At the r2SCAN level, substitutional Si at the Σ5(310)[001] symmetric tilt grain boundary in fcc Cu (one Si atom per 0.20 nm² of boundary, pulled along its normal at 0 K with the lateral lattice held, 40-site bicrystal 3.6 Å across at its narrowest with boundaries 12 Å apart, strain counted from the clean bicrystal's length) shows a most-elongated Cu-Cu bond distance at the stress peak of 4.18 Å, a radius of the biggest void at the stress peak, to the nearest nucleus of 2.2 Å and a largest lateral slip between neighbouring atoms at the highest stress of 0.7 Å.